Computed values

compound & symmetry & system & theory & remark & surface formation energy [J/m^2] \\
\hline
LaPdSb & P63/mmc & (10-12) surface & r2SCAN+rVV10 & - & 1.04 \\
Tb2Co3Ge5 & Ibam & (101) surface & r²SCAN & - & 1.19 \\
NaNi(SO4)F & C2/c & (100) surface & r2SCAN+U & - & 0.36 \\
BiNiO(AsO4) & P-1 & (10-1) surface & r2SCAN+U & - & 0.70 \\
AgBe2GaS4 & I-42m & (110) surface & r²SCAN & - & 0.49 \\
Cd(OH)Br & P63mc & (10-12) surface & r2SCAN+rVV10 & perhaps lowered by a distortion & 0.50 \\
AuCu3-type YTl3 & Pm-3m & (211) surface & r²SCAN & - & 0.66 \\
Ag6MoCl12 & R-3 & (0001) surface & r²SCAN & - & 0.09 \\
ordered Sr0.75Ca0.25Ge2 & R32 & (01-12) surface & r²SCAN & - & 0.65 \\
HfBe2 & P6/mmm & (0001) surface & PBEsol & - & 2.54 \\
HoFeCo & Imma & (101) surface & r²SCAN & - & 1.69 \\
SrRh2Al10 & Cmcm & (021) surface & r²SCAN & - & 1.22 \\
LuCu4In & P63mc & (20-21) surface & r²SCAN & - & 1.57 \\
Li2GeTe3 & Cmc21 & (100) surface & r2SCAN+rVV10 & - & 0.28 \\
Sn2Te5 & C2/m & (40-1) surface & r²SCAN & - & 0.17 \\
ScZr2Ga2 & P4/mbm & (101) surface & r²SCAN & - & 1.90 \\